DFT results

PET-OMat-S (machine-learned potential) predicts that Co4HfZrSi4 in C2/m has a VRH shear modulus G of 98.71 GPa and a Young's modulus (Voigt–Reuss–Hill average) of 250.3 GPa.

PBEsol predicts that beta-FeP4 in C2/c (-3% biaxial strain in the (001) plane) has a longest center-to-vertex distance in the Fe coordination polyhedron of 2.291 Å and an ε_⊥ (normal to the (001) plane) of 0.994 %.

r²SCAN predicts that TiPtSi2 in Pmma has a formation enthalpy of -0.59 eV/atom.

GFN1-xTB (tight binding) predicts that GaAl2BP4 in Pm ((001) biaxial strain, ε = +2%) has a volume of 19.6 Å3/atom.

PBE predicts that a sheet of WMoSe4 (+1.5% uniaxial strain in its plane, at right angles to a shortest lattice vector) has an EA of 3.71 eV.

PET-OMAD-S (machine-learned potential) predicts that GaAlAsSb in P3m1 (-1% biaxial strain in the (0001) plane) (remark: without LO-TO splitting) has a top zone-centre optical mode of 328 cm^-1.

r²SCAN predicts that HfTi2V2N5 in R-3m (+0.8% axial strain in the [0001] direction) has a mean density of states in a window of roughly ±0.2 eV centred on E_F of 0.493 states/eV per atom, an elastic strain energy of 0.687 meV/atom and a stress along the uniaxial loading direction (positive for tension) of 2.871 GPa.

LAK gives HgH2 in P42/mnm a calculated E_g of 1.86 eV.

LDA gives CuSnO2 in P4mm (+3% biaxial strain in the (001) plane) a volume of 14.5 Å3/atom.

PET-OMat-S (machine-learned potential) predicts that Ti3NbN4 in R-3m (+4.5% biaxial strain in the (0001) plane) has an elastic strain energy of 48.05 meV/atom and an average of the two in-plane principal stresses (tension taken as positive) of 17.09 GPa.

PBE predicts that InGa3N2As2 in Pm (+1% axial strain in the [010] direction) has a unit cell dimension a of 6.160 Å, a lattice parameter b of 3.745 Å, a unit-cell parameter c of 6.435 Å, a theoretical density of 5.614 g/cc, an average nearest-neighbour interatomic distance of 2.126 Å and a shortest center-to-vertex distance in the In coordination polyhedron of 2.299 Å.

PBEsol predicts that AgSbOTe in P3m1 has a mean density of states in a window of roughly ±0.4 eV centred on E_F of 0.404 states/eV per atom.